rutile germanium(IV) oxide in P42/mnm, No. 136, Mn-on-Ge substitution, charge -1, spin 2, about D2h symmetry, nucleus: Mn with 6 O at 1.92 to 2.04 Å, part of the defect and with the most spin; PBEsol on HSE06 geometries (remark: transition-metal guests' couplings missed their lab check; the orbital term is left out, and may be large); isotropic ⁵⁵Mn hyperfine coupling a -98.7 MHz; axial ⁵⁵Mn hyperfine coupling b (A∥ = a + 2b) 23.3 MHz